DFT results

We ran B3PW91 on Al$_2$WO$_6$ [P-31m] and found that its calculated lowest direct band-gap energy E$_{dir}$ is 4.573 eV.
When ZnScInSSe3 [P1] is calculated with r2SCAN, the average volume per atom is 27 A^3/atom.
We ran r²SCAN+D3(BJ)+SOC on Sn$_3$Se$_4$Te$_2$ [P-3m1] (+1.6% uniaxial strain along [11-20], other dimensions held) and found that its D(E) averaged from about 0.2 eV below to about 0.2 eV above E$_F$ is 0.139 states/eV per atom.
When Ga$_2$SSe$_2$ [Cc] is calculated with optB88-vdW, the reciprocal of the direction-averaged inverse hole effective mass is 0.515 m_e.
When CaCo$_2$GeP [I4mm] (on the lattice of SrCo2GeP) is calculated with HSE06, the calculated bandgap energy is 0.0 eV.
We ran WC on YLuNb$_2$O$_8$ [I-4] (remark: doubtful: the cell and its end members may not have kept one structure) and found that its mixing enthalpy with respect to I41/a YNbO$_4$ and I41/a LuNbO$_4$ is 0.956 meV atom⁻¹.
When MgCdPd3Si [R3m] is calculated with HSE06, the average volume per atom is 16 A^3/atom.
When Mg$_4$RhAg [P4/mmm] (at 1.5 GPa) is calculated with PET-OMAD-S (machine-learned potential), the frequency of the lowest Γ-point optical mode (negative values denote imaginary frequencies) is 67.75 cm^-1.